Within DFT-PBEsol, a kink in a step parallel to the [001] direction on the (110) facet of Mo (space group Im3̄m) (using the kinked (14 7 1̄) surface without reconstruction, kink separation 10.9 Å, terraces of width 6.6 Å) (remark: the same calculation in r2SCAN+rVV10 missed its lab check; not converged with the slab's thickness or the k-mesh; negative in at least one functional, perhaps from numerical error or the kinks' interaction) is found to have a kink formation energy E_k of 3 meV.
Within r2SCAN+rVV10 on rescaled PBEsol geometries, a single B-step kink (close-packed step, triangular microfacet) on (111) of Rh (space group Fm3̄m) (using the kinked (13 15 7) surface without reconstruction, kink separation 9.3 Å, terraces of width 7.7 Å) (remark: this method missed its lab check; run without spin, though a magnetic state lies lower) is found to have a kink formation energy E_k of 283 meV, a mean thermal kink spacing x_0 (independent-kink estimate, 25 °C) of 8100 nm, a mean thermal kink spacing x_0 (independent-kink estimate, 200 °C) of 140 nm and a mean thermal kink spacing x_0 (independent-kink estimate, 400 °C) of 18 nm.
A single B-step kink (close-packed step, triangular microfacet) on (111) of Pt (space group Fm3̄m) (using the kinked (17 19 9) surface without reconstruction, kink separation 12.5 Å, terraces of width 8.0 Å) was studied in LDA on rescaled PBEsol geometries (remark: the same calculation in r2SCAN+rVV10 missed its lab check; not converged with the slab's thickness or the k-mesh), where its kink formation energy E_k equals 270 meV, its mean thermal kink spacing x_0 (independent-kink estimate, 25 °C) equals 5000 nm, its mean thermal kink spacing x_0 (independent-kink estimate, 200 °C) equals 100 nm and its mean thermal kink spacing x_0 (independent-kink estimate, 400 °C) equals 15 nm.
A kink in a step parallel to the [011] direction on the (100) facet of Cu (space group Fm3̄m) (using the kinked (29 5̄ 3) surface without reconstruction, kink separation 10.1 Å, terraces of width 9.1 Å) was studied in DFT-PBEsol (remark: the same calculation in r2SCAN+rVV10 missed its lab check; not converged with the slab's thickness or the k-mesh), where its kink formation energy E_k equals 136 meV, its mean thermal kink spacing x_0 (independent-kink estimate, 25 °C) equals 26 nm, its mean thermal kink spacing x_0 (independent-kink estimate, 200 °C) equals 3.8 nm and its mean thermal kink spacing x_0 (independent-kink estimate, 400 °C) equals 1.6 nm.